formula; system; theory; remark; result
amorphous InGaZnO4 (cooled at 270 K/ps); O atom (neighbours Ga at 1.86 Å (which has 4 O), Zn at 2.06 Å (5 O), In at 2.22 Å (6 O)), defect-free, quenched sample 7, 1 eV broadening, energy scale calibrated to ZnO's measured peak; LAK with a full core hole on r²SCAN geometries; "such values missed their lab check; a learned potential made the glass"; "onset of the O K-edge absorption (where the cross-section reaches 0.25 Mb) 531.74 eV; centroid of the O K-edge absorption (over 528 to 548 eV) 538.13 eV; peak energy of the O K-edge absorption (1st of 4 peaks) 534.2 eV; peak energy of the O K-edge absorption (2nd of 4 peaks) 538.1 eV; peak energy of the O K-edge absorption (3rd of 4 peaks) 541.0 eV; peak energy of the O K-edge absorption (4th of 4 peaks) 544.3 eV"
amorphous GaZnO_x (Ga/Zn = 1/5); "O atom (neighbours Ga at 1.82 Å (which has 4 O), Zn at 1.93 Å (4 O), Zn at 1.96 Å (3 O); 2.5 Å from the defect) at an O vacancy (charge 0; the missing O was bonded to 1 Ga and 3 Zn; nearest metals Zn at 1.5 Å, Zn at 1.6 Å, Zn at 1.6 Å, Ga at 2.6 Å and Zn at 3.2 Å), 1 eV smearing, energy calibration from the experimental ZnO peak position"; r²SCAN with a full core hole; "such values missed their lab check; a learned potential made the glass"; "onset of the O K-edge absorption (where the cross-section reaches 0.25 Mb) 531.43 eV; centroid of the O K-edge absorption (over 528 to 548 eV) 538.75 eV; peak energy of the O K-edge absorption (1st of 4 peaks) 534.0 eV; peak energy of the O K-edge absorption (2nd of 4 peaks) 537.4 eV; peak energy of the O K-edge absorption (3rd of 4 peaks) 542.0 eV; peak energy of the O K-edge absorption (4th of 4 peaks) 544.1 eV"
amorphous InZnO_x (In/Zn = 2/1); "O atom (neighbours In at 2.09 Å (which has 5 O), In at 2.15 Å (6 O), In at 2.18 Å (5 O), In at 2.31 Å (6 O); 2.48 Å from the defect) at an O vacancy (charge +2; the missing O was bonded to 4 In; nearest metals In at 2.1 Å, In at 2.3 Å, In at 2.5 Å, In at 2.6 Å and In at 3.3 Å), 1 eV smearing, energy calibration from the experimental ZnO peak position"; r²SCAN with half a core hole; "such values missed their lab check; a learned potential made the glass"; "onset of the O K-edge absorption (where the cross-section reaches 0.25 Mb) 531.08 eV; centroid of the O K-edge absorption (over 528 to 548 eV) 538.22 eV; peak energy of the O K-edge absorption (1st of 3 peaks) 533.2 eV; peak energy of the O K-edge absorption (2nd of 3 peaks) 536.8 eV; peak energy of the O K-edge absorption (3rd of 3 peaks) 539.8 eV"
amorphous GaZnO_x (Ga/Zn = 5/1); "O atom (of a hydroxyl; neighbours Ga at 1.86 Å (which has 4 O), Ga at 2.04 Å (5 O); H at 1.007 Å; 1.01 Å from the defect) at interstitial H (charge +1; as a hydroxyl; nearest metals Ga at 2.3 Å, Ga at 2.5 Å, Zn at 2.6 Å, Ga at 2.6 Å and Zn at 3.1 Å), 1 eV smearing, energy calibration from the experimental ZnO peak position"; LAK with a full core hole on r²SCAN geometries; "such values missed their lab check; a learned potential made the glass"; "onset of the O K-edge absorption (where the cross-section reaches 0.25 Mb) 533.25 eV; centroid of the O K-edge absorption (over 528 to 548 eV) 540.14 eV; peak energy of the O K-edge absorption (1st of 3 peaks) 534.3 eV; peak energy of the O K-edge absorption (2nd of 3 peaks) 540.4 eV; peak energy of the O K-edge absorption (3rd of 3 peaks) 545.1 eV"